ZrSnTaSe4Te2 (space group Cm) by HISS => electronic DOS in a window of about ±0.4 eV centered on the Fermi energy 0.194 states/eV per atom
CoGe2 (space group Cmce), -1.5% biaxial strain in the (001) plane by OFR2 => electronic DOS in a window of about ±0.4 eV centered on the Fermi energy 0.414 states/eV per atom
Ni₅AuSn₆ (space group R3̄, rhombohedral), pressurized to 12 GPa by TM => electronic DOS in a window of about ±0.4 eV centered on the Fermi energy 0.422 states/eV per atom
ZrTa2Rh9 (space group P-3m1), -1% uniaxial strain along [11-20] by vdW-DF3-opt2 => electronic DOS in a window of about ±0.4 eV centered on the Fermi energy 0.692 states/eV per atom